DFT results

When CrGeTe<sub>3</sub> (R-3, no. 148) is calculated with HSE, the computed minimum direct energy gap is 1.34 eV and the computed SOC-corrected band gap is 0.60 eV. In experiments on it, the band gap is 0.6 eV (indirect, approximate).
We ran r2SCAN+U on MnTa<sub>3</sub>P<sub>6</sub>O<sub>24</sub> (P1, no. 1) and found that its local magnetic moment on Mn is 3.34 μB.
We ran r²SCAN on intermetallic VRuAu (P4/nmm, no. 129) and found that its ρλ along the worst axis is 24.5 ×10⁻¹⁶ Ω m².
When intermetallic TiIrAuZn (P4mm, no. 99) is calculated with r²SCAN, the unscreened Drude ħω_p is 4.53 eV, the lowest bare plasma energy over all polarisations is 4.42 eV, the lowest plasmon frequency is 12.64 eV, the plasmonic quality factor −ε<sub>1</sub>/ε<sub>2</sub> at 633 nm is 0.04, the solar absorptance α<sub>s</sub> (opaque) is 42 % and the daylight transmittance of a 10 nm film is 23 %.
When intermetallic Mg<sub>14</sub>CuBi (P-6m2, no. 187) is calculated with r²SCAN, the reflectivity at 450 nm is 85 %, the reflectivity at 550 nm is 85 %, the reflectivity at 633 nm is 85 % and the reflectivity at 650 nm is 84 %.
When intermetallic Ba<sub>3</sub>Sc<sub>2</sub>Bi<sub>4</sub> (C2/m, no. 12) is calculated with r2SCAN shifted to the HSE06 gap+SOC, the refractive index n (λ → ∞) is 3.53, the high-frequency dielectric constant is 12.4, the RI at 589 nm is 3.30, the Δn (long-wavelength limit) is 0.414, the birefringence Δn at 589 nm is 0.550 and the absorption threshold for vertical transitions at α = 1 μm⁻¹ is 0.81 eV.
When intermetallic TiCr<sub>2</sub> (Fd-3m, no. 227) is calculated with r²SCAN, the bulk elastic modulus is 213 GPa. In the lab, TiCr2 (C14, P63/mmc) shows a bulk modulus of 159 GPa.
We ran r2SCAN+rVV10 on BiNa<sub>2</sub>AsSe<sub>4</sub> (P2/m, no. 10) and found that its average volume of sodium atoms by Bader partitioning is 9.6 Å3, its average volume of bismuth atoms by Bader partitioning is 22.8 Å3, its average volume of arsenic atoms by Bader partitioning is 18.1 Å3 and its average volume of selenium atoms by Bader partitioning is 34.2 Å3.
When FeLiP<sub>3</sub>O<sub>9</sub> (P2<sub>1</sub>2<sub>1</sub>2<sub>1</sub>, no. 19) is calculated with r2SCAN+U, the electron effective mass m<sub>e</sub>* along the b direction is 28 m0.
When the yttrium silver hafnium sulfide YAgHfS<sub>4</sub> (Imma, no. 74) is calculated with r²SCAN, the avg. Bader charge (Ag) is 0.50 e, the avg. Bader charge (Y) is 2.03 e, the avg. Bader charge (Hf) is 2.27 e and the avg. Bader charge (S) is -1.20 e.
We ran HSE on Sc3Hf4NbN8 (R-3m) and found that its computed band gap E<sub>g</sub> is 0.00 eV.
We ran r2SCAN+rVV10 on C10H8Cl2N2OPb (C2) and found that its band gap pressure coefficient is -13.7 meV/GPa, its computed ∂E<sub>g</sub>/∂(ln V) is 0.20 eV, its computed direct-gap volume deformation potential a<sub>V</sub> is 0.66 eV and its bulk modulus −V(∂P/∂V) is 14.3 GPa.